Q: What does DFT-r2SCAN give for Mg4PdSn3 (P4/mmm)?
A: The CIELAB lightness L* is 92, the a* coordinate in CIELAB color space is -1, the yellowness (b*) is 12 and the chroma C* is 12.

Task: estimate the r²SCAN+rVV10 result for tetragonal Cu$_{2}$MgAlTe$_{4}$ (I-42m).
Answer: CIELAB lightness L* 49, a* coordinate in CIELAB color space 0.00, yellowness (b*) -13 and chroma C* 13